Calculated properties

crystal, case, method, remark, harmonic frequency [cm-1]
α-cristobalite SiO2(101) slab bearing 4.9 single silanols (≡Si-OH) per square nanometer of surface, "band of the wag of NH2 bonded to N and Ru (mixed with the N-N stretch of NH2 bonded to N and Ru; skeletal bend at Ru bonded to two N and two O; one mode per cell) at the reacting site after the step O-Ru(EtCp)* + N2H4 → O-Ru(NHNH2)* + EtCpH (earlier: Ru(EtCp)(dmpd) binds at O-H and loses dmpd as Hdmpd; dmpd = 2,4-dimethylpentadienyl), cell area 1.6 nm²", r2SCAN+rVV10, such values missed their lab check in r2SCAN+rVV10; the product may have lower forms, 1067